With r2SCAN on r2SCAN+rVV10 geometries, we obtain for a C atom (in C2F3O2; bonded to 3 F and C) of reacted CF3COOH (split into C2F3O2 (on Cu) and H (on O)) on bare Cu2O (111) substrate (at a coverage of 0.81/nm²) (remark: another termination may be more stable; the surface is metastable, as it has a lower form; includes a rearrangement of the slab; other products may be lower) a C Bader charge (ground state) of 1.89 e.

Calculations on a C atom (bonded to 3 H and C; one of 4 alike) of intact adsorbed Ti(OEt)4 on surface-hydroxylated (0001) α-Al2O3 (areal density of bridging OH = 15.3 nm⁻²) (at a coverage of 0.73/nm²) with r2SCAN on r2SCAN+rVV10 geometries yield a C Bader charge (ground state) of -0.02 e, an atoms-in-molecules (AIM) charge on C with the core vacancy present and its charge counted of -1.10 e, an increase in the adsorbate's Bader electron population with the core hole (an overestimate of the charge transfer) of 0.08 and an initial-state C 1s CLS range over like atoms (max − min) of 0.43 eV.

Calculations on a C atom (in C7H11HfN; bonded to H, 2 C and Hf; one of 5 alike) of the adsorbed product of the step O-H* + O-Hf(C5H5)(NMe2)2* → (O)2Hf(C5H5)(NMe2)* + HNMe2 (earlier: HfCp(NMe2)3 binds at O-H and loses NMe2 as HNMe2) on hydroxylated (001) surface of monoclinic ZrO2 with 7.5 bridging OH groups per nm² (at a coverage of 0.93/nm²) with r2SCAN on r2SCAN+rVV10 geometries (remark: the product may have lower forms) yield a C Bader charge (ground state) of -0.16 e, an atoms-in-molecules (AIM) charge on C with the core vacancy present and its charge counted of -1.25 e, an increase in the adsorbate's Bader electron population with the core hole (an overestimate of the charge transfer) of 0.21 and an initial-state C 1s CLS range over like atoms (max − min) of 0.12 eV.

Calculations on a C atom (in C12H33N4Zr; bonded to 3 H and C; C-C 1.51 Å) of reacted Zr(NEtMe)4 (turned into C12H33N4Zr (with H from the slab, on O)) on β-Si3N4(0001) surface with 6.0 OH and 6.0 NH groups per nm² (at a coverage of 0.67/nm²) with r2SCAN on r2SCAN+rVV10 geometries (remark: the surface is metastable, as it has a lower form; other products may be lower) yield a C Bader charge (ground state) of 0.03 e, an atoms-in-molecules (AIM) charge on C with the core vacancy present and its charge counted of -1.12 e and an increase in the adsorbate's Bader electron population with the core hole (an overestimate of the charge transfer) of 0.06.

With r2SCAN on r2SCAN+rVV10 geometries, we obtain for a C atom (bonded to H, 2 C and Co) of intact adsorbed CoCp(CO)2 on bare TiN (100) substrate (at a coverage of 0.86/nm²) (remark: partly dissociated, with a bond stretched by over 18%) a C Bader charge (ground state) of -0.18 e, an atoms-in-molecules (AIM) charge on C with the core vacancy present and its charge counted of -1.25 e and an increase in the adsorbate's Bader electron population with the core hole (an overestimate of the charge transfer) of 0.64.

Calculations on a C atom (bonded to 3 C and Hf; one of 2 alike) of intact adsorbed Hf(MeCp)2Me(OMe) on amorphous SiO2 with 4.1 F per nm² (coverage 0.69 per nm²) with r2SCAN on r2SCAN+rVV10 geometries (remark: one small patch, and a learned potential made the glass; the surface is metastable, as it has a lower form; partly dissociated, with a bond stretched by over 18%) yield a C Bader charge (ground state) of 0.01 e, an atoms-in-molecules (AIM) charge on C with the core vacancy present and its charge counted of -1.25 e, an increase in the adsorbate's Bader electron population with the core hole (an overestimate of the charge transfer) of 0.06 and an initial-state C 1s CLS range over like atoms (max − min) of 0.16 eV.

With r2SCAN on r2SCAN+rVV10 geometries, we obtain for a C atom (bonded to 3 C and As) of intact adsorbed AsH2(tBu) on Cu(111) (clean surface) (at a coverage of 1.14/nm²) a C Bader charge (ground state) of -0.18 e.

Calculations on a C atom (in C9H24HfN3; bonded to 3 H and C; one of 3 alike) of the adsorbed product of the step O-H* + Hf(NEtMe)4 → O-Hf(NEtMe)3* + HNEtMe on hydroxylated wurtzite ZnO(10-10), with 3.0 terminal OH, 3.0 bridging OH and 3.0 H2O per nm² (coverage 0.75 per nm²) with r2SCAN on r2SCAN+rVV10 geometries (remark: the product may have lower forms) yield a C Bader charge (ground state) of 0.02 e, an atoms-in-molecules (AIM) charge on C with the core vacancy present and its charge counted of -1.10 e, an increase in the adsorbate's Bader electron population with the core hole (an overestimate of the charge transfer) of 0.08 and an initial-state C 1s CLS range over like atoms (max − min) of 0.30 eV.

With r2SCAN on r2SCAN+rVV10 geometries, we obtain for a C atom (in C6O5W; bonded to O and W; C-O 1.18 Å, C-W 1.99 Å; one of 3 alike) of reacted W(CO)6 (split into C6O5W (on Si and Ti) and O (on Si and Ti)) on clean C54-TiSi2(001) (at a coverage of 0.64/nm²) (remark: the thin slab distorts; the surface is metastable, as it has a lower form; other products may be lower) a C Bader charge (ground state) of 0.67 e, an atoms-in-molecules (AIM) charge on C with the core vacancy present and its charge counted of -0.03 e, an increase in the adsorbate's Bader electron population with the core hole (an overestimate of the charge transfer) of 0.98 and an initial-state C 1s CLS range over like atoms (max − min) of 0.37 eV.

With r2SCAN on r2SCAN+rVV10 geometries, we obtain for a C atom (in C7H9Mn; bonded to H, 2 C and Mn; one of 4 alike) of the adsorbed product of the step Si-H* + Mn(EtCp)2 → Si-Mn(EtCp)* + EtCpH on silicon (100) surface in the 2×1 reconstruction with one hydrogen atom bonded to each dimer atom (at a coverage of 0.85/nm²) (remark: the product may have lower forms) a C Bader charge (ground state) of -0.28 e, an atoms-in-molecules (AIM) charge on C with the core vacancy present and its charge counted of -1.29 e, an increase in the adsorbate's Bader electron population with the core hole (an overestimate of the charge transfer) of 0.27 and an initial-state C 1s CLS range over like atoms (max − min) of 0.14 eV.

With DFT (r2SCAN), we obtain for an Al_Si-Cl_C pair in 4H-carborundum (No. 186) (polytype 4H, defect charge -2, positions: C (4-fold Si coordination, 1.88-1.90 Å) and Si (4-fold C coordination, 1.88-1.89 Å)) an average net Bader charge of 3 carbon atoms at a distance of 2.4 Å from the defect centre of -2.80 e, a Si Bader charge (one atom, 2.7 Å from the defect center) of 2.73 e, an average net Bader charge of 2 silicon atoms at a distance of 3.1 Å from the defect centre of 1.90 e, an average net Bader charge of 3 silicon atoms at a distance of 3.2 Å from the defect centre of 2.75 e, an average net Bader charge of 2 carbon atoms at a distance of 3.8 Å from the defect centre of -2.81 e and an average net Bader charge of 3 silicon atoms at a distance of 3.8 Å from the defect centre of 2.73 e.

With r2SCAN on r2SCAN+rVV10 geometries, we obtain for a C atom (in CH3; bonded to 3 H, and to Si of the surface) of reacted ZnMe2 (split into CH3Zn (on Ge) and CH3 (on Si)) on H/Si0.5Ge0.5(100)-(2×1) with two H per dimer, one on each atom (at a coverage of 0.82/nm²) (remark: one random arrangement of the alloy; other products may be lower) a C Bader charge (ground state) of -0.70 e, an atoms-in-molecules (AIM) charge on C with the core vacancy present and its charge counted of -1.41 e and an increase in the adsorbate's Bader electron population with the core hole (an overestimate of the charge transfer) of 0.30.

With r2SCAN on r2SCAN+rVV10 geometries, we obtain for a C atom (in C3H9Si; bonded to 3 H and Si; one of 3 alike) of the adsorbed product of the step N-H* + SiMe3(NMe2) → N-SiMe3* + HNMe2 on θ-TaN(0001), with a full layer of NH in the places of the next N (at a coverage of 1.12/nm²) (remark: an idealized termination; the program warned about the relaxation's electronic state; the product may have lower forms; the hole is probably overscreened in this small cell) an atoms-in-molecules (AIM) charge on C with the core vacancy present and its charge counted of -1.37 e and an increase in the adsorbate's Bader electron population with the core hole (an overestimate of the charge transfer) of 0.29.

Calculations on a C atom (in C6H18N3Si; bonded to 3 H and N; 5.1 Å above the adsorbate-free surface's top heavy atom; one of 5 alike) of reacted SiH(NMe2)3 (split into C6H18N3Si (on Ta) and H (on Ta)) on Ta(110) (clean surface) (at a coverage of 0.81/nm²) with r2SCAN on r2SCAN+rVV10 geometries (remark: other products may be lower; the hole is probably overscreened in this small cell; a charge-transfer final state, so the main line may lie higher) yield an atoms-in-molecules (AIM) charge on C with the core vacancy present and its charge counted of -0.77 e and an increase in the adsorbate's Bader electron population with the core hole (an overestimate of the charge transfer) of 0.58.

With r2SCAN on r2SCAN+rVV10 geometries, we obtain for a C atom (bonded to 3 C and Ru; one of 2 alike) of intact adsorbed Ru(EtCp)2 on HfO2 (amorphous, 6.7 surface F per nm²) (at a coverage of 0.84/nm²) (remark: one small patch, and a learned potential made the glass; the surface is metastable, as it has a lower form) a C Bader charge (ground state) of -0.12 e, an atoms-in-molecules (AIM) charge on C with the core vacancy present and its charge counted of -1.16 e, an increase in the adsorbate's Bader electron population with the core hole (an overestimate of the charge transfer) of 0.08 and an initial-state C 1s CLS range over like atoms (max − min) of 0.13 eV.

Calculations on a C atom (bonded to 3 H and C; one of 6 alike) of intact adsorbed SiH2(NHtBu)2 on Ru(0001) (clean surface) (at a coverage of 0.63/nm²) with r2SCAN on r2SCAN+rVV10 geometries (remark: at best metastable, as a reacted form is lower) yield a C Bader charge (ground state) of 0.05 e, an atoms-in-molecules (AIM) charge on C with the core vacancy present and its charge counted of -1.08 e, an increase in the adsorbate's Bader electron population with the core hole (an overestimate of the charge transfer) of 0.32 and an initial-state C 1s CLS range over like atoms (max − min) of 0.67 eV.

With DFT (r2SCAN), we obtain for a single C atom inserted into amorphous Al60Ti40 (in one cell, at the highest saddle of the easiest endless path, with nearby atoms Al 1.99, Ti 2.01, Ti 2.02, Al 2.03 Å away) (remark: a learned potential made the glass) a q_Bader(C) of -2.40 e, an approximate volume change per added C atom of 7.2 Å³, a ΔM_cell on adding C of 0.12 Bohr magnetons and a maximum host-atom displacement d_max (found for aluminum) of 0.29 angstrom.

Calculations on a C atom (bonded to 3 H and C; C-C 1.52 Å) of intact adsorbed iPrOH on pristine bixbyite-type In2O3(111) (at a coverage of 0.56/nm²) with r2SCAN on r2SCAN+rVV10 geometries yield a C Bader charge (ground state) of 0.02 e, an atoms-in-molecules (AIM) charge on C with the core vacancy present and its charge counted of -1.12 e and an increase in the adsorbate's Bader electron population with the core hole (an overestimate of the charge transfer) of 0.11.

Calculations on a C atom (in C4H9S; bonded to 3 H and C) of reacted BuSH (split into C4H9S (on Si) and H (on Si)) on bare Pnma-NiSi(010) (shortest cell edge along b) (at a coverage of 0.89/nm²) with r2SCAN on r2SCAN+rVV10 geometries (remark: the thin slab distorts; the surface is metastable, as it has a lower form; other products may be lower) yield a C Bader charge (ground state) of 0.08 e.

Calculations on a C atom (in CH3Al; bonded to 3 H and Al) of reacted AlMe3 (split into CH3Al (on Pt) and 2 × CH3 (on Pt)) on Pt(111) (clean surface) (at a coverage of 0.94/nm²) with r2SCAN on r2SCAN+rVV10 geometries (remark: other products may be lower) yield a C Bader charge (ground state) of -0.76 e, an atoms-in-molecules (AIM) charge on C with the core vacancy present and its charge counted of -1.37 e and an increase in the adsorbate's Bader electron population with the core hole (an overestimate of the charge transfer) of 0.59.